4H-CSi (space group P63mc), gold-on-silicon substitution, 4H polytype, charge -1, spin 1, on the hexagonal site of Si, about Cs symmetry, nucleus: Si with 4 C at 1.81 to 1.90 Å, 3.06 Å from the atom with the most spin, mean of 3 alike; DD-PBE0 on HSE06 geometries (remark: the ground state is unsure; the isotropic part lacks core polarization); A_iso(²⁹Si) -7.24 MHz; ²⁹Si anisotropic HFCC A_aniso (A∥ = A_iso + 2A_aniso) -0.67 MHz
diamond cubic Si (space group Fd-3m), Zn on Si's site next to interstitial Cr, charge 0, spin 2, about Cs symmetry, nucleus: Si with 3 Si at 2.34 to 2.36 Å, 1 Zn at 2.53 Å and 1 Cr at 2.61 Å, 2.61 Å from the atom with the most spin, mean of 2 alike; PBEsol on HSE06 geometries (remark: the isotropic part lacks core polarization); A_iso(²⁹Si) 12.4 MHz; ²⁹Si anisotropic HFCC A_aniso (A∥ = A_iso + 2A_aniso) 2.08 MHz